Simulation summary

## orthorhombic AlNbF8 in Amm2
r²SCAN+rVV10 results
theoretical band-gap energy: 4.55 eV

## monoclinic MgCd2Te3 in Cc, ε_[010] = +0.5%, uniaxial
DFT-HSE06 results
theoretical band-gap energy: 2.07 eV

## monoclinic SnReSe4 in P2/m
optB88-vdW results
theoretical band-gap energy: 0.00 eV

## cubic Cr3In in Pm-3n
BEEF-vdW results
theoretical band-gap energy: 0.00 eV

## cubic Rb3N in Pm-3m
TM results
theoretical band-gap energy: 0.00 eV

## orthorhombic Hg4SSe2Te in Pmm2, under 2 GPa pressure
DFT-PBEsol results
theoretical band-gap energy: 0.00 eV

## rhombohedral Pt in R-3m
r²SCAN+SOC results
theoretical band-gap energy: 0.00 eV
lab value: Pt (Fm-3m): band gap = 0 eV (a metal, no gap)

## trigonal Al4NP2As in P3m1
PBE0 results
theoretical band-gap energy: 1.24 eV